Calculated properties

the self-trapped-hole peroxide state (q = +2) in a-In-Ga-Zn-O with In:Ga:Zn = 1:1:2 (on atoms within a few Å of an O site at the VBM, initial O–Zn bond lengths 1.88, 1.90 and 1.91 Å) was studied in DD-PBE0 (remark: a learned potential made the glass; not checked against measurements, and a related check on crystals missed; a single hole may be bound too weakly; one site in one model; includes a lasting rearrangement of the glass), where its charge-state transition level (+2/+1) under the CBM equals 2.18 eV and its charge-state transition level (+2/+1) referenced to the VBM equals 1.27 eV.
Within DD-PBE0, interstitial H in amorphous InGaZnO4 of low density (4.75 g/cm³) (168-atom sample no. 7) (remark: a learned potential made the glass; not checked against measurements) is found to have a charge transition level ε(+1/-1) below the CBM using the lowest-energy site of each charge state (-1 state restricted to the hydride) of -0.01 eV and a (+1/-1) charge transition level below the conduction band minimum, between the most stable site of each charge state of 0.53 eV.
Within hybrid DFT (HSE06), O interstitial in amorphous In-Ga-Zn-O (In:Ga:Zn = 1:3:2) (site forming a peroxide in charge state 0, one O bonded to Ga (1.87 Å) and two Zn (2.06 and 2.44 Å), the other to two Zn (1.94 and 1.99 Å)) (remark: a learned potential made the glass; not checked against measurements, and a related check on crystals missed; the RPA puts such levels lower in energy; one site in one model) is found to have a charge-state transition level (0/-2) under the CBM of 1.08 eV.
Within DFT (r2SCAN), a peroxide center from intrinsic hole trapping in amorphous Ga2O3 (q = +2) (mean of sites at the valence band edge) (remark: a learned potential made the glass; not checked against measurements, and a related check on crystals missed) is found to have a charge-state transition level (+2/0) under the CBM of 2.19 eV and a charge-state transition level (+2/0) referenced to the VBM of 0.19 eV.
Within DFT (r2SCAN), the N dopant at the O site of amorphous Ga-Zn-O with cation ratio Ga:Zn = 5:1 (O site, d(Ga–O) = 1.82, 1.84, 1.95 Å in the defect-free cell) (remark: a learned potential made the glass; not checked against measurements, and a related check on crystals missed; a single hole may be bound too weakly; one site in one model; may include the glass's own relaxation) is found to have a charge-state transition level (0/-1) under the CBM of 0.82 eV and a charge-state transition level (0/-1) referenced to the VBM of 1.29 eV.
the N_O defect in a-In-Ga-Zn-O with a cation ratio of In:Ga:Zn = 1:1:4 (threefold O site in the pristine host, with Ga at 1.82 Å and Zn at 1.90 and 1.94 Å) was studied in hybrid DFT (HSE06) (remark: a learned potential made the glass; not checked against measurements, and a related check on crystals missed; a single hole may be bound too weakly; one site in one model), where its charge-state transition level (+1/0) under the CBM equals 0.89 eV, its charge-state transition level (0/-1) under the CBM equals 0.53 eV, its charge-state transition level (+1/0) referenced to the VBM equals 1.50 eV and its charge-state transition level (0/-1) referenced to the VBM equals 1.85 eV.
Within HSE06 (relaxed in HSE06), the N_O defect in a-In-Ga-Zn-O with a cation ratio of In:Ga:Zn = 1:2:1 (fourfold oxygen site, bonds of 1.95 and 1.98 Å to Ga, 2.03 Å to Zn and 2.16 Å to In before defect formation) (remark: a learned potential made the glass; not checked against measurements, and a related check on crystals missed; the RPA puts such levels lower in energy; one site in one model) is found to have a charge-state transition level (+1/-1) under the CBM of 1.00 eV.
Within HSE06 (relaxed in HSE06), F on O's site in amorphous Ga-Zn oxide (Ga:Zn = 1:2) (at an O site originally bonded to Ga at 1.85 Å, Zn at 1.97 Å, Zn at 2.02 Å, Zn at 2.12 Å) (remark: a learned potential made the glass; not checked against measurements; one site in one model) is found to have a charge-state transition level (+1/-1) under the CBM of -0.17 eV.
Within HSE06 (relaxed in HSE06), a molecule of O2 occupying an interstice in an amorphous oxide of In and Ga in the atomic ratio 1:2 (at the edge of a void, where it stays an S = 1 O2 molecule at net charge 0, neither O attached to a metal atom) (remark: a learned potential made the glass; not checked against measurements, and a related check on crystals missed; one site in one model; includes a lasting rearrangement of the glass) is found to have a charge-state transition level (0/-2) under the CBM of 0.47 eV and a charge-state transition level (-1/-2) under the CBM of 0.40 eV.
Within HISS, interstitial H in amorphous In-Zn oxide (In:Zn = 2:1) (168-atom sample no. 2) (remark: a learned potential made the glass; not checked against measurements) is found to have a charge transition level ε(+1/-1) below the CBM using the lowest-energy site of each charge state (-1 state restricted to the hydride) of -0.94 eV and a (+1/-1) charge transition level below the conduction band minimum, between the most stable site of each charge state of -0.51 eV.
Within HISS, O interstitial in amorphous In-Ga-Zn-O (In:Ga:Zn = 3:2:1) (averaged across sites) (remark: a learned potential made the glass; not checked against measurements, and a related check on crystals missed) is found to have a charge-state transition level (0/-2) under the CBM of 1.24 eV and a charge-state transition level (0/-2) referenced to the VBM of 2.10 eV.
Within DD-PBE0, the F_O defect in a-In-Ga-Zn-O with a cation ratio of In:Ga:Zn = 2:2:1 (O site with d(O–Ga) = 1.83 Å, d(O–Zn) = 1.99 Å, d(O–In) = 2.18 Å in the defect-free cell) (remark: a learned potential made the glass; not checked against measurements; one site in one model) is found to have a charge-state transition level (+1/-1) under the CBM of -0.58 eV.
Within HISS, the N dopant at the O site of amorphous In-Ga-O with cation ratio In:Ga = 1:5 (site: O, original bonds: O–Ga 1.87 Å, O–Ga 1.94 Å, O–In 2.16 Å) (remark: a learned potential made the glass; not checked against measurements, and a related check on crystals missed; one site in one model; includes a lasting rearrangement of the glass) is found to have a charge-state transition level (+1/-1) under the CBM of 1.77 eV and a charge-state transition level (+1/-1) referenced to the VBM of 2.35 eV.
the N_O defect in a-In-Ga-Zn-O with a cation ratio of In:Ga:Zn = 4:2:3 (parent site O, CN = 4: Zn (2.08 Å), In (2.11, 2.18, 2.21 Å)) was studied in HSE06 (relaxed in HSE06) (remark: a learned potential made the glass; not checked against measurements, and a related check on crystals missed; one site in one model), where its charge-state transition level (+1/0) under the CBM equals 0.85 eV, its charge-state transition level (0/-1) under the CBM equals 0.70 eV, its charge-state transition level (+1/-1) referenced to the VBM equals 1.36 eV, its charge-state transition level (+1/0) referenced to the VBM equals 1.29 eV and its charge-state transition level (0/-1) referenced to the VBM equals 1.43 eV.
interstitial O in amorphous In-Ga-Zn oxide (In:Ga:Zn = 5:1:3) (at a site where it rests at charge 0 as a peroxide ion, with O bonded to Ga at 2.03 Å, Zn at 2.14 Å, In at 2.37 Å, and O bonded to Zn at 2.13 Å, Zn at 2.21 Å, In at 2.31 Å) was studied in DFT (r2SCAN) (remark: a learned potential made the glass; not checked against measurements, and a related check on crystals missed; the RPA puts such levels lower in energy; one site in one model), where its charge-state transition level (0/-2) under the CBM equals 0.50 eV.
Within HISS, the N dopant at the O site of amorphous In-Ga-O with cation ratio In:Ga = 3:1 (parent site O, CN = 4: Ga (1.85 Å), In (2.17, 2.31, 2.32 Å)) (remark: a learned potential made the glass; not checked against measurements, and a related check on crystals missed; one site in one model; includes a lasting rearrangement of the glass) is found to have a charge-state transition level (+1/-1) under the CBM of 0.95 eV and a charge-state transition level (+1/-1) referenced to the VBM of 2.23 eV.